Computed values

Calculations on a neutral Ta vacancy in Hf3TaRu2 [P4/mmm] (24-atom cell, from the pure elements) with PET-OMat-S (machine-learned potential) yield an energy of formation of 2.1 eV. Calculations on a neutral Cu vacancy in CaCuZnAl [R3m] (32-atom cell, from the pure elements) with SevenNet-0 (machine-learned potential) yield an energy of formation of 0.6 eV. Calculations on a neutral Sr vacancy in Sr2CrNbO6 [C2/m] (30-atom cell, from the pure elements) with r2SCAN+rVV10 (remark: not the ground state; doubtful: it includes the strain energy of another functional's geometry) yield an energy of formation of 7.7 eV. With HSE06 hybrid DFT, we obtain for a neutral Ta vacancy in Rb2TaSCl5 [I4mm] (36-atom cell, from the pure elements) (remark: doubtful: it includes the strain energy of another functional's geometry) an energy of formation of 7.4 eV. With DFT-LDA, we obtain for a neutral Te vacancy (site 3 of 4) in Pb6SSeTe4 [P1] (36-atom cell, from the pure elements) (remark: doubtful: it includes the strain energy of another functional's geometry) an energy of formation of 2.2 eV. Calculations on a neutral O vacancy in LaGaOSe2 [Pca21] (40-atom cell, from the pure elements) with DFT (PBEsol) yield an energy of formation of 5.3 eV. With r2SCAN meta-GGA, we obtain for a neutral Mg vacancy (next to 12 Mg) in Mg14CrGa [P-6m2] (32-atom cell, from the pure elements) (remark: doubtful: it includes the strain energy of another functional's geometry) an energy of formation of 0.9 eV. With DFT-LDA, we obtain for a neutral Cl vacancy in Cs2TeCl4I2 [I4/mmm] (36-atom cell, from the pure elements) (remark: doubtful: it includes the strain energy of another functional's geometry) an energy of formation of 2.3 eV. With optB86b-vdW, we obtain for a neutral N vacancy (next to 2 Al and 2 Ga) in ScGaAlN3 [Cmc21] (24-atom cell, from the pure elements) (remark: doubtful: it includes the strain energy of another functional's geometry) an energy of formation of 4.4 eV. Calculations on a neutral As vacancy (site 2 of 4) in Ga2AlAs2Sb [Pm] (24-atom cell, from the pure elements) with SCAN (remark: doubtful: it includes the strain energy of another functional's geometry) yield an energy of formation of 3.8 eV. With r2SCAN-L, we obtain for a neutral Al-on-Ni antisite in CoNi2CuAl4 [R-3m] (32-atom cell, from the pure elements) (remark: doubtful: it includes the strain energy of another functional's geometry) an energy of formation of 2.0 eV. With DFT (PBEsol), we obtain for a neutral Zr vacancy (next to 2 In and 10 Zr) in Zr7In [Fm-3m] (32-atom cell, In-rich) an energy of formation of 2.1 eV. With DFT (PBEsol), we obtain for a neutral C vacancy (next to 3 V and 3 Zr) in ZrV3C4 [R-3m] (32-atom cell, from the pure elements) an energy of formation of 0.3 eV. Calculations on a neutral Cu vacancy in AuCu2InS4 [I-42m] (32-atom cell, from the pure elements) with r2SCAN+SOC yield an energy of formation of 1.7 eV. Calculations on a neutral Al vacancy in Ti3AlN2 [P63/mmc] (48-atom cell, from the pure elements) with PET-OMat-S (machine-learned potential) yield an energy of formation of 2.8 eV. Calculations on a neutral Pd vacancy (site 1 of 3) in Sr2Pd4GeAs3 [P-4m2] (30-atom cell, from the pure elements) with AM05 (remark: doubtful: it includes the strain energy of another functional's geometry) yield an energy of formation of 1.2 eV.